formula; symmetry; method; valence split off energy [eV]; valence spin splitting [meV]; valence spin splitting coefficient α [eV Å]; conduction spin splitting [meV]
MgTiNi2Bi2; I-42d; r²SCAN+SOC; 0.18; 9; 0.19; 25